Simulation summary

Pb(XeF2)3(AsF6)2 in C2/m by r2SCAN+rVV10 -> field gradient Vzz (Pb) 4.06 ×10²¹ V/m², field gradient's asymmetry (Pb) 0.01
LaPd4Si2 in P42/mnm, no. 136 by r²SCAN -> field gradient Vzz (La) -6.36 ×10²¹ V/m², field gradient's asymmetry (La) 0.05, quadrupole coupling size (La) 31.7 MHz, highest NQR line (La) 6.79 MHz, field gradient Vzz (Pd) -4.08 ×10²¹ V/m², field gradient's asymmetry (Pd) 0.94
Nb6NiAl2 in P-62m, no. 189 by r²SCAN -> field gradient Vzz (Ni) 1.97 ×10²¹ V/m², field gradient's asymmetry (Ni) 0.00, quadrupole coupling size (Ni) 7.73 MHz, highest NQR line (Ni) 3.86 MHz, field gradient Vzz (Al) 2.09 ×10²¹ V/m², field gradient's asymmetry (Al) 0.00
BaCaCuGa in R3m, no. 160 by r2SCAN+rVV10 -> field gradient Vzz (Ba) -5.41 ×10²¹ V/m², field gradient's asymmetry (Ba) 0.00, quadrupole coupling size (Ba) 30.9 MHz, highest NQR line (Ba) 15.4 MHz, field gradient Vzz (Ca) 1.52 ×10²¹ V/m², field gradient's asymmetry (Ca) 0.00